Computed values

compound	symmetry	case	method	remark	highest-frequency Γ mode without LO–TO splitting [1/cm]
SrBi2O6	P-31m	-	PBEsol	without LO-TO splitting	559
L12 CrPt₃	Pm3̄m	-	r2SCAN	without LO-TO splitting	211
Bi6 Cd4 O13	Amm2	-	MACE-MPA-0 (machine-learned potential)	without LO-TO splitting	666
Li4 S4 Ti1	I4̄2m	-	PBEsol+SOC	without LO-TO splitting	497
Al1 Cu1 Mg1	Imma	under 15 GPa pressure	PBEsol	without LO-TO splitting	535
PbSbO2I	I4mm	-	PBEsol	without LO-TO splitting	390
Ag2 Pb1 S2 Se2 Sn1	C2	-	PBEsol	without LO-TO splitting	331
titanium tritelluride	Cmcm	-	r2SCAN+D3(BJ)	without LO-TO splitting	259